First-principles data

crystal	symmetry	case	method	remark	energy of substitution [eV]
CuAu-type GaInAs2	-	Zn atom occupying a Ga lattice site, 1/8 substitution	SevenNet-l3i5+D3(BJ) (machine-learned potential)	-	0.19
Al5CuMoW	P4/mmm, #123	Ni atom occupying a Cu lattice site, 1/4 substitution	MACE-MPA-0 (machine-learned potential)	-	0.10
In2NAs	R3m, #160	C atom occupying a N lattice site, at a (0001) biaxial strain of -2% (ordered structure's axes), site fraction 1/7	DFT (r2SCAN)	-	1.36
AlGaIn2N4	I-4, #82	Ti atom occupying an In lattice site (site 2 of 2), 1/8 substitution	DFT-PBEsol	-	-2.11
ScAlN2	P-3m1	Ga substituting for Al (site 1 of 2), 1 in 12	rev-vdW-DF2	doubtful: it includes the strain energy of another functional's geometry	2.47
ScAlTa2O8	Imm2	P substituting for O (site 1 of 4), 1 in 24	DFT-PBEsol	doubtful: it includes the strain energy of another functional's geometry	8.58
HgCd2S2Se	P3m1, #156	In atom occupying a Hg lattice site, 1/4 substitution	RPBE	doubtful	-0.15
Pt4GeSi	C2/m, #12	Zn atom occupying a Si lattice site, 1/4 substitution	PW91	doubtful: it includes the strain energy of another functional's geometry	1.26